Simulation summary

Calculations on an ordered monolayer of the alcohol C8H18O (R-OH → RO* + ½ H2, R = octyl) on clean Cu(111) (coverage 4.55 molecules nm⁻², 1 per surface cell) with rev-vdW-DF2 yield a number of tail bonds in the gauche conformation of 0 per cell, an average number of bonds anchoring the adsorbate to the surface of 3 per molecule and an average O(molecule)–Cu(surface) bond distance of 2.04 Å.

Calculations on an ordered monolayer of the sulfonic acid C8H18O3S (R-SO3H → RSO3* + H*, R = octyl, H* on a surface anion) on bare α-Al2O3(0001) (2.56 molecules per nm², 1 per cell) with rev-vdW-DF2 yield a number of tail bonds in the gauche conformation of 0 per cell, an average number of bonds anchoring the adsorbate to the surface of 2 per molecule and an average O(molecule)–Al(surface) bond distance of 1.88 Å.